* La3SbO7 (space group Cmcm): r2SCAN meta-GGA calculated bandgap 3.65 eV
* rhombohedral perovskite cesium trichlorogermanate: G0W0 from r2SCAN, before the exciton one-shot GW bandgap before subtracting the exciton binding energy 3.37 eV
* Ge1 Li3 N2 Sr1 (space group P2₁/m): DFT (PBEsol) ρ 3.85 g cm⁻³, D(E_F) 0.07 per eV per atom
* O3 Ti2 Zr1 (space group P6̄): r2SCAN meta-GGA total magnetic moment per atom 0.00 μB per atom
* mercuric peroxide (space group C2/m): optB86b-vdW heat of formation -0.03 eV atom⁻¹
* O6 Sn1 Ta2 (space group P3̄1m): HSE06 hybrid DFT calculated smallest direct band-gap energy E_g,dir 3.53 eV, ρ 7.48 g cm⁻³, energy above the convex hull of competing phases 70 meV atom⁻¹
* NaScF4 (space group I4/mcm): r2SCAN meta-GGA ρ 3.45 g cm⁻³, cohesion energy 5.25 eV atom⁻¹
* F4 Mg1 Zn1 (space group P2₁/c), temperature: 300: r2SCAN meta-GGA κ_L along the highest-κ direction at 300 K (r2SCAN, BTE) 9.46 W/mK, isotopically pure average lattice thermal conductivity at 300 K (r2SCAN, BTE) 8.06 W/mK, average frequency-normalised phonon broadening at 300 K at the r2SCAN level 2.2 %, Γ_4ph/Γ_total of heat-carrying phonons at 300 K (r2SCAN, BTE) 8 %, thermal-conductivity-weighted median phonon mean free path at 300 K from r2SCAN BTE calculations 18.7 nm